1. 2H-WSSe (space group P6$_3$mc), sheet, 1 layer: rSCAN (remark: doubtful) electron affinity 3.37 eV
2. tetragonal SiS2 (space group I-42d), (110) surface, 10.0 Å film: PBEsol+D3(BJ) electron affinity 4.33 eV